{"compound": "the reaction COOH* → CO* + OH* on Al-terminated γ-TiAl(110)", "method": "r2SCAN+rVV10//rev-vdW-DF2", "remark": "the same calculation in rev-vdW-DF2 missed its lab check; the slab's lower magnetic state isn't used", "reaction barrier measured from the adsorbed reactant [eV]": 0.06}
{"compound": "dissociation of adsorbed SiH2Br2 into SiHBr2* and H* on Si-terminated NbSi2(10-12)", "method": "rev-vdW-DF2", "remark": "this method missed its lab check; it probably has a faster way to split", "reaction barrier measured from the adsorbed reactant [eV]": 0.01, "E_TS relative to the gas-phase reactant [eV]": -1.05}
{"compound": "surface reaction CH3(a) → CH2(a) + H(a) on Rh(111) with CH3 preadsorbed at 7.9 nm⁻²", "system": "1.01 nm² cell", "method": "r2SCAN+rVV10//rev-vdW-DF2", "remark": "the same calculation in rev-vdW-DF2 missed its lab check on clean surfaces' barriers; the layer rearranges into a higher form than its reference, and a lower one may exist; the search may have missed a lower arrangement of the layer; the slab's lower magnetic state isn't used", "reaction barrier measured from the adsorbed reactant [eV]": 0.43, "reverse barrier referenced to the products adsorbed separately [eV]": 0.30, "transition-state energy relative to that on the clean surface, both referenced to the gas phase [eV]": 1.09}
{"compound": "surface reaction CH3C(C)N_ads → CH3CC_ads + N_ads on NiAl(110), Al/Ni termination", "method": "optB88-vdW//rev-vdW-DF2", "remark": "the same calculation in rev-vdW-DF2 missed its lab check", "reaction barrier measured from the adsorbed reactant [eV]": 1.18}
{"compound": "*SiH2F → *SiHF + *H over Mo(321)", "method": "optB88-vdW//rev-vdW-DF2", "remark": "the same calculation in rev-vdW-DF2 missed its lab check", "reaction barrier measured from the adsorbed reactant [eV]": 0.09}
{"compound": "CNH(a) → NH(a) + C(a) on a tetragonal MoSi2(112) slab terminated by Si", "method": "rev-vdW-DF2", "remark": "this method missed its lab check; the barrier may be too low, as DFT didn't follow the whole path", "reaction barrier measured from the adsorbed reactant [eV]": 1.03}
{"compound": "reaction Ru(CH3NC(CH3)NCH2)(Me-amd)* → Ru(Me-amd)* + CH3NC(CH3)NCH2* on Ru(0001)", "system": "Me-amd: N,N'-dimethylacetamidinate", "method": "RPBE//rev-vdW-DF2", "reaction barrier measured from the adsorbed reactant [eV]": 0.11}
{"compound": "scission of surface-bound CCC into surface-bound C2 and a carbon adatom on Ir(211)", "method": "r2SCAN+rVV10//rev-vdW-DF2", "remark": "the same calculation in rev-vdW-DF2 missed its lab check; the barrier may be too low, as DFT didn't follow the whole path", "reaction barrier measured from the adsorbed reactant [eV]": 1.29}